Calculated properties

Compound	Case	Theory	Remark	Kinetic energy of the scattered Xe [eV]	Reflected Xe energy as a percentage of its incident energy [%]	Angle of reflection θr of Xe relative to the normal [deg]	Angular deflection of the scattered xenon from its initial direction [deg]
clean (111) surface of platinum	one impact of a neutral 6.8 eV Xe atom, incident at 30° from the normal, on a line that passes 0.53 Å from Pt at the top and 0.58 Å from Pt 2.3 Å below the top, slab at 0 K	r2SCAN molecular dynamics	not checked against measurements; one trajectory, not a mean	1.81	26.6	29	126